LAK on r2SCAN geometries run on a-In–Ga–Zn–O with cation ratio In:Ga:Zn = 4:2:3, O atom (bonded to 1 In, 2 Ga and 1 Zn; 3.00 Å from the defect) at an O vacancy holding one H (charge -1; as H on metal; the missing O was bonded to 2 In and 1 Ga; nearest metals In at 1.8 Å, In at 1.8 Å, Ga at 2.1 Å, In at 3.1 Å and Ga at 3.2 Å) (remark: such values missed their lab check; a learned potential made the glass; it may ionize in a larger cell; metals trap two of the electrons, and in HSE06 such forms are almost never as stable as charge +1) finished: quadrupole coupling C_Q of ¹⁷O = -3.45 MHz
r2SCAN run on amorphous In-Zn oxide (In:Zn = 2:1), O atom (bonded to 1 In and 2 Zn; 3.90 Å from the defect) at an O vacancy (charge +2; the missing O was bonded to 3 In and 1 Zn; nearest metals In at 2.3 Å, Zn at 2.4 Å, In at 2.7 Å, In at 2.8 Å and In at 3.0 Å) (remark: such values missed their lab check; a learned potential made the glass; includes a lasting rearrangement of the glass; the sign means little, as η is near 1) finished: quadrupole coupling C_Q of ¹⁷O = 2.21 MHz, field-gradient asymmetry η = 0.90
r2SCAN run on a-In–Ga–Zn–O with cation ratio In:Ga:Zn = 2:1:1, O atom (bonded to 2 In, 1 Ga and 1 Zn; 2.80 Å from the defect) at an O vacancy holding one H (charge -1; as H on metal; the missing O was bonded to 3 In and 1 Zn; nearest metals Zn at 1.7 Å, In at 1.9 Å, In at 2.0 Å, In at 2.4 Å and Ga at 3.7 Å) (remark: such values missed their lab check; a learned potential made the glass; it may ionize in a larger cell; metals trap two of the electrons, and in HSE06 such forms are almost never as stable as charge +1) finished: quadrupole coupling C_Q of ¹⁷O = 1.10 MHz, field-gradient asymmetry η = 0.84
r2SCAN run on amorphous In-Ga oxide (In:Ga = 3:1), O atom (bonded to 3 In and 1 Ga; 3.50 Å from the defect) at an O vacancy (charge 0; the missing O was bonded to 3 In; nearest metals In at 1.6 Å, In at 1.8 Å, In at 2.3 Å, Ga at 3.6 Å and In at 3.8 Å) (remark: such values missed their lab check; a learned potential made the glass) finished: quadrupole coupling C_Q of ¹⁷O = 3.02 MHz, field-gradient asymmetry η = 0.63
r2SCAN run on amorphous In-Ga-Zn oxide (In:Ga:Zn = 2:3:1), O atom (bonded to 1 In and 2 Ga; 3.76 Å from the defect) at an O vacancy holding one H (charge +1; as H on metal; the missing O was bonded to 1 In, 2 Ga and 1 Zn; nearest metals Ga at 1.8 Å, Zn at 2.2 Å, In at 2.4 Å, Ga at 3.1 Å and Zn at 3.5 Å) (remark: such values missed their lab check; a learned potential made the glass; includes a lasting rearrangement of the glass) finished: quadrupole coupling C_Q of ¹⁷O = 3.44 MHz, field-gradient asymmetry η = 0.88
HSE06 on r2SCAN geometries run on non-crystalline Ga-Zn oxide of metal composition Ga:Zn = 2:1, O atom (bonded to 2 Ga and 1 Zn; 2.69 Å from the defect) at an O vacancy holding two H (charge 0; as two H on metals; the missing O was bonded to 2 Ga and 2 Zn; nearest metals Ga at 2.2 Å, Ga at 2.4 Å, Zn at 2.5 Å, Zn at 2.6 Å and Ga at 3.6 Å) (remark: such values missed their lab check; a learned potential made the glass) finished: quadrupole coupling C_Q of ¹⁷O = 5.69 MHz
LAK on r2SCAN geometries run on a-In–Ga–Zn–O with cation ratio In:Ga:Zn = 2:1:2, O atom (bonded to 1 In, 1 Ga and 2 Zn; 2.95 Å from the defect) at an O vacancy holding one H (charge -1; as H on metal; the missing O was bonded to 2 In and 1 Ga; nearest metals Ga at 1.6 Å, In at 1.6 Å, In at 2.8 Å, Ga at 3.2 Å and Zn at 3.5 Å) (remark: such values missed their lab check; a learned potential made the glass; it may ionize in a larger cell; metals trap two of the electrons, and in HSE06 such forms are almost never as stable as charge +1) finished: quadrupole coupling C_Q of ¹⁷O = 3.38 MHz
LAK on r2SCAN geometries run on a-In–Ga–Zn–O with cation ratio In:Ga:Zn = 2:1:3, O atom (bonded to 2 In and 2 Zn; 2.67 Å from the defect) at an O vacancy holding two H (charge +2; as one H on metal and a hydroxyl; the missing O was bonded to 3 In and 1 Zn; nearest metals In at 2.0 Å, Zn at 2.3 Å, In at 2.4 Å, In at 2.8 Å and Zn at 2.8 Å) (remark: such values missed their lab check; a learned potential made the glass) finished: quadrupole coupling C_Q of ¹⁷O = -2.15 MHz
HSE06 on r2SCAN geometries run on amorphous In-Ga-Zn oxide (In:Ga:Zn = 1:3:6), O atom (bonded to 1 Ga and 2 Zn; 3.31 Å from the defect) at interstitial H (charge -1; as a hydroxyl; nearest metals Zn at 2.4 Å, Ga at 2.4 Å, Zn at 2.5 Å, Zn at 2.6 Å and Ga at 2.6 Å) (remark: such values missed their lab check; a learned potential made the glass; metals trap two of the electrons, and in HSE06 such forms are almost never as stable as charge +1; includes a lasting rearrangement of the glass) finished: quadrupole coupling C_Q of ¹⁷O = 4.26 MHz
LAK on r2SCAN geometries run on non-crystalline In-Zn oxide of metal composition In:Zn = 1:3, O atom (bonded to 4 Zn; 3.74 Å from the defect) at an O vacancy holding one H (charge +1; as H on metal; the missing O was bonded to 1 In and 3 Zn; nearest metals In at 1.8 Å, Zn at 2.1 Å, Zn at 2.2 Å, Zn at 2.2 Å and In at 3.3 Å) (remark: such values missed their lab check; a learned potential made the glass; the sign means little, as η is near 1) finished: quadrupole coupling C_Q of ¹⁷O = -1.12 MHz
r2SCAN run on non-crystalline In-Zn oxide of metal composition In:Zn = 5:1, O atom (bonded to 4 In at 2.18 to 2.30 Å), defect-free, quenched sample 6 (remark: such values missed their lab check; a learned potential made the glass) finished: quadrupole coupling C_Q of ¹⁷O = 1.80 MHz, field-gradient asymmetry η = 0.40
HSE06 on r2SCAN geometries run on amorphous-phase InGaZnO4, O atom (bonded to 3 In and 1 Zn; 2.69 Å from the defect) at interstitial H (charge +1; as a hydroxyl; nearest metals Ga at 2.3 Å, In at 2.5 Å, Zn at 2.5 Å, In at 2.8 Å and In at 3.4 Å) (remark: such values missed their lab check; a learned potential made the glass; includes a lasting rearrangement of the glass) finished: quadrupole coupling C_Q of ¹⁷O = 3.12 MHz
r2SCAN run on amorphous Ga-Zn oxide (Ga:Zn = 1:1), O atom (bonded to 2 Ga and 1 Zn; 2.86 Å from the defect) at an O vacancy (charge 0; the missing O was bonded to 2 Ga and 1 Zn; nearest metals Ga at 1.4 Å, Zn at 1.8 Å, Ga at 2.0 Å, Zn at 3.1 Å and Zn at 3.2 Å) (remark: such values missed their lab check; a learned potential made the glass) finished: quadrupole coupling C_Q of ¹⁷O = 4.03 MHz, field-gradient asymmetry η = 0.58
LAK on r2SCAN geometries run on non-crystalline In-Ga oxide of metal composition In:Ga = 1:2, O atom (bonded to 3 Ga; 3.18 Å from the defect) at an O vacancy with one H 2.7 Å away (charge -1; as H on metal; the missing O was bonded to 1 In and 2 Ga; the metals nearest to the vacant site are Ga at 0.8 Å, In at 2.3 Å, Ga at 2.8 Å, Ga at 3.2 Å and Ga at 3.5 Å) (remark: such values missed their lab check; a learned potential made the glass; metals trap two of the electrons, and in HSE06 such forms are almost never as stable as charge +1) finished: quadrupole coupling C_Q of ¹⁷O = 5.27 MHz
r2SCAN run on non-crystalline Ga-Zn oxide of metal composition Ga:Zn = 1:5, O atom (bonded to 2 Ga and 2 Zn; 2.59 Å from the defect) at interstitial H (charge -1; as H on metal; nearest metals Zn at 1.6 Å, Ga at 1.7 Å, Ga at 3.1 Å, Zn at 3.2 Å and Zn at 3.4 Å) (remark: such values missed their lab check; a learned potential made the glass; usually not the lowest form at this charge) finished: quadrupole coupling C_Q of ¹⁷O = 2.90 MHz, field-gradient asymmetry η = 0.89
HSE06 on r2SCAN geometries run on amorphous In-Ga-Zn oxide (In:Ga:Zn = 1:3:2), O atom (bonded to 1 In, 1 Ga and 1 Zn at 1.95 to 2.10 Å), defect-free, quenched sample 8 (remark: such values missed their lab check; a learned potential made the glass) finished: quadrupole coupling C_Q of ¹⁷O = 4.91 MHz
LAK on r2SCAN geometries run on a-In–Ga–Zn–O with cation ratio In:Ga:Zn = 3:2:1, O atom (bonded to 2 In and 1 Ga; 2.98 Å from the defect) at interstitial H (charge -1; as H on metal; nearest metals In at 1.8 Å, Ga at 2.4 Å, Ga at 2.9 Å, In at 2.9 Å and Zn at 3.0 Å) (remark: such values missed their lab check; a learned potential made the glass; usually not the lowest form at this charge) finished: quadrupole coupling C_Q of ¹⁷O = 5.07 MHz
r2SCAN run on a-In–Ga–Zn–O with cation ratio In:Ga:Zn = 3:1:1, O atom (bonded to 2 In and 1 Zn; to 2 In and 2 Zn without the defect; 3.00 Å from the defect) at an O vacancy holding one H (charge -1; as H on metal; the missing O was bonded to 2 In and 2 Zn; nearest metals Zn at 1.7 Å, In at 2.2 Å, Zn at 2.3 Å, In at 2.6 Å and Zn at 3.7 Å) (remark: such values missed their lab check; a learned potential made the glass; it may ionize in a larger cell; metals trap two of the electrons, and in HSE06 such forms are almost never as stable as charge +1) finished: quadrupole coupling C_Q of ¹⁷O = 4.41 MHz, field-gradient asymmetry η = 0.29
HSE06 on r2SCAN geometries run on amorphous-phase In2O3, O atom (bonded to 3 In at 2.11 to 2.13 Å), defect-free, quenched sample 6 (remark: such values missed their lab check; a learned potential made the glass) finished: quadrupole coupling C_Q of ¹⁷O = 4.74 MHz
HSE06 on r2SCAN geometries run on non-crystalline Ga-Zn oxide of metal composition Ga:Zn = 5:1, O atom (bonded to 3 Ga at 1.85 to 2.02 Å), defect-free, quenched sample 7 (remark: such values missed their lab check; a learned potential made the glass) finished: quadrupole coupling C_Q of ¹⁷O = 6.83 MHz
LAK on r2SCAN geometries run on a-In–Ga–Zn–O with cation ratio In:Ga:Zn = 1:4:1, O atom (bonded to 3 Ga; 3.55 Å from the defect) at an O vacancy (charge +2; the missing O was bonded to 2 Ga and 1 Zn; nearest metals Ga at 2.2 Å, Zn at 2.5 Å, Ga at 2.9 Å, Ga at 3.0 Å and Ga at 3.2 Å) (remark: such values missed their lab check; a learned potential made the glass; includes a lasting rearrangement of the glass) finished: quadrupole coupling C_Q of ¹⁷O = 5.10 MHz
LAK on r2SCAN geometries run on non-crystalline In-Zn oxide of metal composition In:Zn = 1:1, O atom (bonded to 2 In and 2 Zn; to 1 In and 3 Zn without the defect; 1.80 Å from the defect) at an O vacancy (charge +2; the missing O was bonded to 2 In and 2 Zn; nearest metals In at 2.2 Å, Zn at 2.3 Å, Zn at 2.5 Å, In at 2.7 Å and Zn at 2.9 Å) (remark: such values missed their lab check; a learned potential made the glass; includes a lasting rearrangement of the glass; the sign means little, as η is near 1) finished: quadrupole coupling C_Q of ¹⁷O = 1.61 MHz
LAK on r2SCAN geometries run on a-In–Ga–Zn–O with cation ratio In:Ga:Zn = 5:1:3, O atom (bonded to 3 In and 1 Zn; 3.97 Å from the defect) at interstitial H (charge -1; as a hydroxyl; nearest metals Zn at 2.6 Å, Zn at 2.6 Å, In at 2.6 Å, In at 2.6 Å and Ga at 2.7 Å) (remark: such values missed their lab check; a learned potential made the glass; metals trap two of the electrons, and in HSE06 such forms are almost never as stable as charge +1; includes a lasting rearrangement of the glass) finished: quadrupole coupling C_Q of ¹⁷O = 2.11 MHz
HSE06 on r2SCAN geometries run on non-crystalline In-Zn oxide of metal composition In:Zn = 1:5, O atom (bonded to 1 In and 3 Zn at 1.96 to 2.11 Å), defect-free, quenched sample 3 (remark: such values missed their lab check; a learned potential made the glass) finished: quadrupole coupling C_Q of ¹⁷O = -2.80 MHz